First-principles data

Al$_2$ZnP$_2$I$_2$ [C2, No. 5] (biaxially strained by +1% in the (001) plane) was studied in PBE, where its first-shell P bond distance (max.) equals 2.327 Å and its strain perpendicular to the (001) plane equals -0.725 %.
Within PBEsol, GaAl$_2$P$_3$ [Cc, No. 9] (biaxially strained by +1.5% in the (001) plane) is found to have a first-shell P bond distance (max.) of 2.391 Å and a strain perpendicular to the (001) plane of -0.779 %.
ZrMoP2 [Imm2] (+1.5% uniaxial strain along [001]) was studied in PBEsol, where its first-shell P bond distance (max.) equals 2.627 Å and its average Poisson strain equals -0.444 %.
AuCdP$_3$ [C2/m, No. 12] (biaxially strained by -3% in the (010) plane) was studied in PBEsol, where its first-shell P bond distance (max.) equals 2.576 Å and its strain perpendicular to the (010) plane equals 2.322 %.